First-principles data

Q: What does r²SCAN with HSE06 band edges give for Fe on Sr's site in cubic SrTiO3 (Pm-3m) (remark: The perfect crystal gains by a distortion that a defect or a carrier set off in another calculation, so it is probably unstable at 0 K, and these numbers are for the undistorted form)?
A: The (0/-) defect level above the top of the valence band is 3.15 eV and the (0/-) defect level below the bottom of the conduction band is 0.19 eV.
Measurements on SrTiO3 (phase not stated) find a defect level above the valence band of 0.6 eV (for Fe, 973 K, acceptor, approximate).

Task: estimate the r²SCAN with HSE06 band edges result for Al on Zr's site in CuInZrSe3 (Cmcm).
Answer: (0/-) defect level above the top of the valence band 0.00 eV and (0/-) defect level below the bottom of the conduction band 0.79 eV

Q: What does r²SCAN with HSE06 band edges give for an O vacancy in CaBi6V4O20 (P-1) (site multiplicity 2, Wyckoff letter i, coordinates 0.06, 0.81, 0.42) (remark: further charges may be stable)?
A: The (2+/+) defect level above the top of the valence band is 3.08 eV, the (2+/+) defect level below the bottom of the conduction band is 0.90 eV, the (+/0) defect level above the top of the valence band is 3.34 eV and the (+/0) defect level below the bottom of the conduction band is 0.64 eV.

Q: What does r²SCAN with HSE06 band edges give for Sr vacancy in SrSnTeO6 (P312)?
A: The (-/2-) defect level above the top of the valence band is 1.72 eV and the (-/2-) defect level below the bottom of the conduction band is 2.87 eV.

Q: What does HSE give for a Mg vacancy in MgPdPt2O6 (Cmmm)?
A: The (0/-) defect level above the top of the valence band is 0.04 eV, the (0/-) defect level below the bottom of the conduction band is 2.12 eV, the (-/2-) defect level above the top of the valence band is 0.41 eV and the (-/2-) defect level below the bottom of the conduction band is 1.76 eV.

Q: What does DD-RSH-CAM give for Mn incorporated on the Zn sublattice in sodium zinc phosphate (NaZnPO4) (P21/c)?
A: The (+/0) defect level above the top of the valence band is 2.45 eV and the (+/0) defect level below the bottom of the conduction band is 6.56 eV.

Q: What does r²SCAN give for Ca on Hf's site next to S on O's site in monoclinic HfO2 (P21/c)?
A: The (2+/0) defect level above the top of the valence band is 1.15 eV and the (0/2-) defect level above the top of the valence band is 1.89 eV.

Task: estimate the r²SCAN with HSE06 band edges result for N incorporated on the O sublattice in BiMgVO5 (P21/c) (atomic position 4e: 0.3, 0.57, 0.83).
Answer: (3+/2+) defect level above the top of the valence band 0.21 eV, (3+/2+) defect level below the bottom of the conduction band 4.19 eV, (2+/0) defect level above the top of the valence band 1.10 eV, (2+/0) defect level below the bottom of the conduction band 3.29 eV, (0/-) defect level above the top of the valence band 1.71 eV and (0/-) defect level below the bottom of the conduction band 2.68 eV

Task: estimate the HSE result for F incorporated on the Se sublattice in aluminium selenide (Al2Se3) (Cc) (crystallographic site 4a located at 0.2, 0.09, 0.63).
Answer: (+/-) defect level above the top of the valence band 1.88 eV and (+/-) defect level below the bottom of the conduction band 1.01 eV

Task: estimate the r²SCAN result for W on In's site next to a vacancy of In in InGaZnO4 (P2/m) (an ordered alloy).
Answer: (2+/+) defect level above the top of the valence band -0.31 eV, (+/0) defect level above the top of the valence band 0.09 eV and (0/-) defect level above the top of the valence band 2.13 eV

Q: What does r²SCAN with HSE06 band edges give for Se incorporated on the P sublattice in iridium diphosphide (IrP2) (P21/c) (atomic position 4e: 0.34, 0.62, 0.13) (remark: further charges may be stable)?
A: The (+/0) defect level above the top of the valence band is 1.14 eV and the (+/0) defect level below the bottom of the conduction band is 0.03 eV.

Task: estimate the DD-RSH-CAM result for interstitial H in Ba3P6O6N8 (P-3).
Answer: (+/-) defect level above the top of the valence band 3.70 eV and (+/-) defect level below the bottom of the conduction band 3.74 eV

Task: estimate the HSE result for the O self-interstitial next to F incorporated on the O sublattice in hexagonal lanthana (P-3m1) (remark: the host may rearrange around F_O–O_i(+1); F_O–O_i(-1) has rearranged away from the named sites).
Answer: (+/-) defect level above the top of the valence band 1.67 eV and (+/-) defect level below the bottom of the conduction band 3.64 eV

Task: estimate the r²SCAN with HSE06 band edges result for a P vacancy in CdSiAsP (Cc) (remark: further charges may be stable).
Answer: (3+/+) defect level above the top of the valence band 0.12 eV, (3+/+) defect level below the bottom of the conduction band 1.69 eV, (+/0) defect level above the top of the valence band 0.54 eV, (+/0) defect level below the bottom of the conduction band 1.28 eV, (0/-) defect level above the top of the valence band 0.64 eV and (0/-) defect level below the bottom of the conduction band 1.18 eV

Q: What does r²SCAN give for P incorporated on the S sublattice next to Nb incorporated on the Mo sublattice in 2H-molybdenum disulphide?
A: The (0/-) defect level above the top of the valence band is 0.07 eV and the (-/2-) defect level above the top of the valence band is 0.40 eV.

Q: What does DD-RSH-CAM give for Mg on Tb's site in TbPO4 (I41/amd) (remark: further charges may be stable; 4f levels left out)?
A: The (0/-) defect level above the top of the valence band is 2.00 eV and the (0/-) defect level below the bottom of the conduction band is 8.00 eV.

Task: estimate the HSE result for an interstitial Li atom next to substitutional Zn in c-silicon (remark: at or just beyond a band edge in HSE06).
Answer: (+/0) defect level above the top of the valence band -0.03 eV and (+/0) defect level below the bottom of the conduction band 1.18 eV

Q: What does PBE0 give for F on O's site next to a vacancy of O in Si2N2O (Cmc21)?
A: The (3+/+) defect level above the top of the valence band is 1.26 eV, the (+/-) defect level above the top of the valence band is 4.23 eV and the (-/2-) defect level above the top of the valence band is 6.41 eV.

Q: What does r²SCAN with HSE06 band edges give for the O self-interstitial in BaAs2O6 (C2/c)?
A: The (-/2-) defect level above the top of the valence band is 2.48 eV and the (-/2-) defect level below the bottom of the conduction band is 2.52 eV.

Task: estimate the DD-RSH-CAM result for the O self-interstitial in barium dititanate (BaTi2O5) (Pnma).
Answer: (2+/+) defect level above the top of the valence band 1.65 eV, (2+/+) defect level below the bottom of the conduction band 4.38 eV, (+/0) defect level above the top of the valence band 2.13 eV, (+/0) defect level below the bottom of the conduction band 3.89 eV, (0/2-) defect level above the top of the valence band 4.12 eV and (0/2-) defect level below the bottom of the conduction band 1.91 eV

Task: estimate the HSE result for N incorporated on the S sublattice in In2GeS4 (Pnma) (4c site (0.09, 0.25, 0.45)).
Answer: (+/-) defect level above the top of the valence band 0.50 eV and (+/-) defect level below the bottom of the conduction band 0.79 eV

Task: estimate the r²SCAN result for Ge on Si's site next to interstitial O in 4H-SiC (P63mc) (remark: at or just beyond a band edge in HSE06).
Answer: (2+/+) defect level above the top of the valence band -0.43 eV

Q: What does HSE give for Ho incorporated on the Zn sublattice in ordered ZnSe0.75S0.25 (R3m) (crystallographic site 3a located at 0, 0, 0.74) (remark: 4f levels left out)?
A: The (+/0) defect level above the top of the valence band is 2.45 eV and the (+/0) defect level below the bottom of the conduction band is 0.03 eV.

Q: What does HSE give for an interstitial H atom in tetragonal strontium stannate (I4/mcm)?
A: The (+/0) defect level above the top of the valence band is 3.47 eV and the (+/0) defect level below the bottom of the conduction band is 0.01 eV.

Task: estimate the r²SCAN with HSE06 band edges result for N on O's site in Y3ScO6 (Ia-3) (remark: further charges may be stable).
Answer: (3+/2+) defect level above the top of the valence band 1.36 eV, (3+/2+) defect level below the bottom of the conduction band 4.01 eV, (2+/0) defect level above the top of the valence band 1.56 eV, (2+/0) defect level below the bottom of the conduction band 3.80 eV, (0/-) defect level above the top of the valence band 2.38 eV and (0/-) defect level below the bottom of the conduction band 2.99 eV

Q: What does DD-RSH-CAM give for Nb incorporated on the Hf sublattice in Hf3SnO8 (P2) (crystallographic site 1a located at 0, 0, 0)?
A: The (+/0) defect level above the top of the valence band is 4.56 eV, the (+/0) defect level below the bottom of the conduction band is 2.25 eV, the (0/-) defect level above the top of the valence band is 5.46 eV and the (0/-) defect level below the bottom of the conduction band is 1.34 eV.

Task: estimate the HSE result for a Be vacancy in BeCdSi2P4 (I-4) (remark: further charges may be stable).
Answer: (2+/+) defect level above the top of the valence band 0.43 eV and (2+/+) defect level below the bottom of the conduction band 1.63 eV

Q: What does HSE give for a Ca vacancy in SrCaMgSbAs (Cmc21)?
A: The (2+/-) defect level above the top of the valence band is 0.19 eV, the (2+/-) defect level below the bottom of the conduction band is 1.37 eV, the (-/2-) defect level above the top of the valence band is 0.21 eV and the (-/2-) defect level below the bottom of the conduction band is 1.35 eV.

Q: What does r²SCAN with HSE06 band edges give for Na incorporated on the Ba sublattice in post-aragonite barium carbonate (remark: further charges may be stable)?
A: The (0/-) defect level above the top of the valence band is 1.20 eV and the (0/-) defect level below the bottom of the conduction band is 5.27 eV.

Q: What does r²SCAN+rVV10 with HSE06 band edges give for a Cd vacancy in ordered CdTe0.5Se0.5 (I-42d)?
A: The (2+/0) defect level above the top of the valence band is 0.18 eV, the (2+/0) defect level below the bottom of the conduction band is 1.29 eV, the (0/-) defect level above the top of the valence band is 0.62 eV, the (0/-) defect level below the bottom of the conduction band is 0.85 eV, the (-/2-) defect level above the top of the valence band is 0.65 eV and the (-/2-) defect level below the bottom of the conduction band is 0.82 eV.

Task: estimate the r²SCAN with HSE06 band edges result for a Ti vacancy in BaMg3TiN4 (Cm) (remark: further charges may be stable).
Answer: (2+/+) defect level above the top of the valence band 1.16 eV, (2+/+) defect level below the bottom of the conduction band 2.17 eV, (+/2-) defect level above the top of the valence band 1.45 eV, (+/2-) defect level below the bottom of the conduction band 1.88 eV, (2-/3-) defect level above the top of the valence band 1.60 eV and (2-/3-) defect level below the bottom of the conduction band 1.72 eV

Q: What does HSE give for Sr incorporated on the Ag sublattice in BaAgSeF (P4/nmm) (remark: further charges may be stable)?
A: The (+/0) defect level above the top of the valence band is 2.24 eV and the (+/0) defect level below the bottom of the conduction band is 0.02 eV.